Calculated properties

1. CdPb2O2At2 [C2/m]: r2SCAN + spin-orbit coupling spin splitting of the valence band 0.00 meV, valence-band linear Rashba/Dresselhaus spin-splitting coefficient 0.00 eV Å, conduction-band spin splitting 0.00 meV, spin-splitting coefficient α for conduction electrons 0.00 eV Å
2. Tl₅AcS₄ [C2/m]: r2SCAN + spin-orbit coupling SOC-corrected r2SCAN band gap 0.73 eV
3. Cu₂Ti₃P₆TeO₂₄ [R3]: r2SCAN calculated lowest direct bandgap including spin-orbit interaction 0.66 eV
4. CsMgPO₄ [P2₁/c]: r2SCAN electric field gradient (EFG) Vzz at cesium nuclei 2.08 ×10²¹ V/m², asymmetry parameter of the electric field gradient at Cs 0.41, abs(CQ) for Cs 0.173 MHz, maximum cesium nuclear quadrupole resonance (NQR) frequency 0.036 MHz, electric field gradient (EFG) Vzz at magnesium nuclei 0.41 ×10²¹ V/m², asymmetry parameter of the electric field gradient at Mg 0.27